Crystal	Symmetry	Case	Functional	Remark	Result
a-HfO<sub>2</sub> (6.7 OH/nm²)	-	band of the O-H stretch of OH bonded to two Hf (the lower in wavenumber of 2 such; one mode per cell) at the reacting site after the step O-HfCl3* + H2O → O-HfCl2(OH)* + HCl (earlier: HfCl4 binds at O-H and loses Cl as HCl), supercell cross-section 1.2 nm²	GGA-PBEsol	such values missed their lab check in r2SCAN+rVV10; one small patch, and a learned potential made the glass; the product may have lower forms	harmonic wavenumber 3593 cm-1
SiO<sub>2</sub>/Si<sub>0.5</sub>Ge<sub>0.5</sub>(001) strained to Si	-	Si dangling bond (backed by two Si and one Ge, a centre of the Pb family) (charge 0; spin moment 1 μB; 0.9 Å into the Si0.5Ge0.5 from the interface; nearest its centre are Si at 0.0 Å, Si at 2.3 Å and Si at 2.3 Å) in a stack	PBEsol on HSE06 geometries	atoms' shifts narrowly missed their lab check; one small model of the interface; the alloy is an ordered stand-in	initial-state O 1s binding-energy shift caused by the defect (one atom 4.0 Å from the defect's centre) -0.03 eV; initial-state O 1s binding-energy shift caused by the defect (one atom 4.1 Å from the defect's centre) -0.03 eV; initial-state Si 2p binding-energy shift caused by the defect (one atom 4.1 Å from the defect's centre) -0.02 eV; initial-state O 1s binding-energy shift caused by the defect (one atom 4.3 Å from the defect's centre) -0.02 eV
aqueous conversion of [WO2(C3H3O4)2(OH)]⁻ (distorted octahedral, singlet, ligand bound by 3 carboxyl O, protonated at carboxyl O ×2) to [WO2(C3H2O4)(C3H3O4)]⁻ (octahedral, singlet, ligand bound by 4 carboxyl O, protonated at carboxyl O)	-	balanced by liquid water; ligand, in any protonation state: malonate	PBE0-D3(BJ)/SMD//B3LYP-D4 with no outer waters	not checked against measurements	standard Gibbs energy change at 25 °C -0.4 kJ/mol
monoclinic ZrO2	P21/c	interstitial C, net spin 1 μB at charge +3 and 0 μB at charge +2, in a metastable form at charge +2	DD-r2SCAN	one charge is never the lowest (negative U); the host also self-traps holes; such barriers missed their lab check, and real ones can be far lower	classical capture barrier from the configuration-coordinate curves (hole capture at charge +2) 0.21 eV; Marcus capture barrier (hole capture at charge +2) 0.18 eV
alpha-Al<sub>2</sub>O<sub>3</sub>	-	vanadium substituting for aluminum, charge 0, spin 1, about C3 symmetry, nucleus: O with 3 Al at 1.85 to 1.99 Å and 1 V at 2.03 Å, 2.03 Å from the atom with the most spin, mean of 3 alike	PBEsol on HSE06 geometries	-	isotropic ¹⁷O hyperfine coupling a 0.51 MHz; axial ¹⁷O hyperfine coupling b (A∥ = a + 2b) 0.90 MHz; quadrupole coupling eQVzz/h of ¹⁷O 2.35 MHz; net spin on the atom (in its Voronoi cell) 0.018 electrons
single Co adatom on Mo-substituted Al(111) (Mo in 1/4 of the top layer)	-	-	transition-state theory on RPBE with PBEsol's prefactor	not checked against measurements; the adatom is metastable, as it's lower once it enters or rearranges the surface; the adatom is partly embedded, or the surface buckles under it; functionals disagree on its spin; the added element's arrangement is assumed	rate per path of hopping in the easiest direction (25 °C) 0.00035 s⁻¹; rate per path of hopping in the easiest direction (100 °C) 0.65 s⁻¹; rate per path of hopping in the easiest direction (250 °C) 3400 s⁻¹; rate per path of hopping in the easiest direction (400 °C) 390000 s⁻¹
amorphous In-Ga-Zn oxide (In:Ga:Zn = 4:1:1)	-	O atom (bonded to 2 In and 1 Ga; 3.52 Å from the defect) at interstitial H (charge +1; as a hydroxyl; nearest metals Zn at 2.3 Å, Ga at 2.5 Å, In at 2.6 Å, In at 3.4 Å and In at 3.4 Å)	LAK on r2SCAN geometries	such values missed their lab check; a learned potential made the glass; includes a lasting rearrangement of the glass	quadrupole coupling C_Q of ¹⁷O 4.41 MHz
amorphous Ga2O3	-	O atom (bonded to 3 Ga; 2.87 Å from the defect) at an O vacancy (charge +2; the missing O was bonded to 3 Ga; nearest metals Ga at 1.9 Å, Ga at 2.2 Å, Ga at 2.9 Å, Ga at 3.0 Å and Ga at 3.2 Å)	LAK on r2SCAN geometries	such values missed their lab check; a learned potential made the glass; includes a lasting rearrangement of the glass	quadrupole coupling C_Q of ¹⁷O 6.16 MHz
homogeneous gas-phase protolytic reaction between Ga(C<sub>2</sub>H<sub>5</sub>)<sub>2</sub>Cl and HCl producing Ga(C<sub>2</sub>H<sub>5</sub>)Cl<sub>2</sub> and C<sub>2</sub>H<sub>6</sub>	-	-	CCSD(T)//ωB97X-D3(BJ)	-	reaction enthalpy at 298 K -124.9 kJ/mol
cubic Y<sub>2</sub>O<sub>3</sub>	Ia-3	aluminum–fluorine defect pair (Al<sub>Y</sub>–F<sub>O</sub>), charge -1, C1 symmetry, local vibrational mode: the 2nd highest of 2	r²SCAN	its lab check passed, but had no case like this; the structure may be metastable in r2SCAN; may lie within the host's longitudinal optical band	isotope shift of the harmonic wavenumber (¹⁸O in place of ¹⁶O at an O 1.82 Å from the defect's Al) -16.4 cm-1
diamond cubic Si	-	sulfur–carbon defect pair (S<sub>Si</sub>–C<sub>i</sub>), charge +1, Cs symmetry, local vibrational mode: the 2nd highest of 2	HSE06 at r2SCAN's lattice	-	harmonic wavenumber (64-site cell, one k-point) 792 cm-1
gas-phase ligand exchange Ti(CH3)2Cp2 + SiH3N(CH3)2 → Ti(N(CH3)2)(CH3)Cp2 + SiH3CH3	-	-	PW6B95-D3(BJ)//ωB97X-D3(BJ)	not checked against measurements	activation enthalpy at 298 K (from separated reactants, singlet path) 134.5 kJ/mol
Mg-doped Σ7 (321)[-111] symmetric tilt grain boundary of fcc Cu	-	substitutional solute on the Cu site, 1.05 atoms nm⁻²	r2SCAN + Landauer transport	this method missed its lab check on pure metals' clean boundaries; may not be converged	specific resistance added to the clean boundary's -0.016 fΩ m²; specific resistance 0.141 fΩ m²; mean electron reflection probability 13.9 %; Landauer conductance per area 0.9854 ×10¹⁵ S/m²
a-InGaZnO<sub>4</sub> (6.9 OH/nm²)	-	band of the umbrella of CH3 bonded to C (one mode per cell) at the reacting site before the step O-H* + O-ZnEt* → (O)2Zn* + C2H6 (earlier: ZnEt2 binds at O-H and loses Et as C2H6), supercell cross-section 1.2 nm²	rev-vdW-DF2	such values missed their lab check in r2SCAN+rVV10; one small patch, and a learned potential made the glass	harmonic wavenumber 1357 cm-1
subsurface O_i below TiN(100)	-	least strongly bound atom of the O adlayer (5.6 nm⁻², 4 per cell), lowest-energy site at a depth of up to 2.15 Å, other adatoms remaining on the surface	rev-vdW-DF2	a host atom moved far off its site	largest displacement of a host atom (in the cell, from all its O atoms together) 1.36 Å; strain energy of the host lattice (in the cell, from all its O atoms together) 7.94 eV
one-SH-one-H-per-dimer Ge(100)-(2×1) with all SH on the same side of the row	-	etch step (*Ge)2(*GeH)Ge(SH) + H2O(g) → (*Ge)2(*GeH)Ge(OH) + H2S(g) (H2O replacing SH), site Ge coordinated initially by S (2.26 Å) plus Ge (2.45, 2.46, 2.50 Å), 1.28 nm² surface cell	r2SCAN+rVV10	-	length of the new Ge-O bond in the product 1.79 Å
luzonite Ga<sub>0.75</sub>Al<sub>0.25</sub>As	-	silicon substituting for arsenic (Si<sub>As</sub>), ordered alloy	HSE06	not checked against measurements	highest stable charge 0.00 e; lowest stable charge -1 e
AlN(10-10), with one NH2 on each top Al and one H on each top N	-	N atom (bonded to 2 C and Hf; accepting an H bond from N; one of 3 alike) of intact adsorbed Hf(NMe2)4, coverage 1.08 per nm²	HSE06 ΔSCF on r2SCAN+rVV10 geometries	its lab check passed, but had no case like this	core-level N 1s binding energy (from the vacuum level of the adsorbate-free surface, calibrated to one measured line) 401.55 eV; core-level N 1s binding-energy shift (relative to the substrate's own line) 0.61 eV
one hafnium atom adsorbed on a 1T-phase HfS<sub>2</sub> monolayer	-	-	transition-state theory on rev-vdW-DF2 with r2SCAN+rVV10's prefactor	the same calculation in r2SCAN+rVV10 missed its lab check on barriers	rate per path of hopping in the easiest direction (25 °C) 0.19 s⁻¹; rate per path of hopping in the easiest direction (100 °C) 89 s⁻¹; rate per path of hopping in the easiest direction (250 °C) 98000 s⁻¹; rate per path of hopping in the easiest direction (400 °C) 4.8e+06 s⁻¹
non-crystalline HfO<sub>2</sub> on top of a single WS<sub>2</sub> monolayer	-	O atom (bonded to 3 Hf at 2.01 to 2.28 Å; 2.4 Å from the defect's centre; 3.7 Å into the amorphous HfO2 from the interface) at an O vacancy (charge +2; 2.1 Å into the amorphous HfO2 from the interface) in a stack	HSE06 on HSE06+D3(BJ) geometries	one small model of the interface; includes a wider rearrangement of the stack	intrinsic-atomic-orbital (IAO) charge of O (ground state) -0.77 e
a shorted capacitor of tetragonal (P4mm) PbTiO3 (001) on SrO-ended SrRuO3(001) and under Pt(001)	-	17 cation planes thick, ending in TiO2, cubic perovskite SrRuO3 and fcc Pt strained to fit the film, abrupt single-domain model, polarized away from the top interface	LDA on r2SCAN+rVV10 geometries	the same calculation in HSE06 missed its lab check; carriers spilled into the film in r2SCAN+rVV10, so barriers and fields reflect a pinned band edge, not the interface	electron barrier (interface that the polarization points away from) 0.49 eV; electron barrier (interface that the polarization points toward) -0.36 eV; hole barrier (interface that the polarization points away from) 1.09 eV; hole barrier (interface that the polarization points toward) 1.94 eV
amorphous multicomponent oxide with In, Ga and Zn cations in a mole ratio of 2:1:3	-	O atom (neighbours Zn at 1.94 Å (which has 5 O), Zn at 2.01 Å (4 O), In at 2.21 Å (6 O), In at 2.21 Å (5 O); 3.73 Å from the defect) at an O vacancy (charge 0; the missing O was bonded to 1 Ga and 3 Zn; nearest metals Ga at 1.6 Å, Zn at 1.7 Å, Zn at 1.9 Å, Zn at 2.4 Å and Zn at 3.4 Å), broadening width 1 eV, energies corrected to reproduce the experimental peak in ZnO	r2SCAN with a full core hole	not checked against measurements; a learned potential made the glass	peak cross-section of the O K-edge absorption (1st of 3 peaks) 0.89 Mb; peak cross-section of the O K-edge absorption (2nd of 3 peaks) 0.97 Mb; peak cross-section of the O K-edge absorption (3rd of 3 peaks) 0.38 Mb
otherwise unpassivated GaN(11-20) surface	-	reaction H2(g) + C2H5* → H* + C2H6(g) (exchange with a surface group; the molecule's H atom bonds to the surface group's C atom, and the rest of the molecule stays on the surface) at a surface Ga atom, with an H-terminated N neighbour, 1.14 nm² supercell	transition-state theory on RPBE//r2SCAN+rVV10	not checked against measurements	log10 of the rate of crossing the barrier in s⁻¹ (from the gas at 1 Torr, per free site, 700 °C) -3.4; log10 of the rate of crossing the barrier in s⁻¹ (from the gas at 1 Torr, per free site, 900 °C) -2.2; log10 of the rate of crossing the barrier in s⁻¹ (from the gas at 1 Torr, per free site, 1100 °C) -1.4
amorphous multicomponent oxide with In, Ga and Zn cations in a mole ratio of 5:1:6	-	In atom (bonded to 5 O; 3.07 Å from the defect) at interstitial H (charge +1; as a hydroxyl; nearest metals In at 2.6 Å, In at 2.6 Å, Zn at 2.7 Å, Zn at 2.7 Å and In at 3.0 Å)	HSE06 on r2SCAN geometries	such values missed their lab check, which had only other elements; a learned potential made the glass	quadrupole coupling C_Q of ¹¹⁵In 277 MHz